Simulation summary

Calculations on the reaction Cu(iPr-amd)* + H* → Cu* + HiPr-amd* on Al/Cu-terminated θ-CuAl2(101) (HiPr-amd: N,N'-diisopropylacetamidine, iPr-amd: N,N'-diisopropylacetamidinate) with optB88-vdW//rev-vdW-DF2 (remark: the same calculation in rev-vdW-DF2 missed its lab check) yield an activation barrier from reactants adsorbed at infinite separation of 1.45 eV.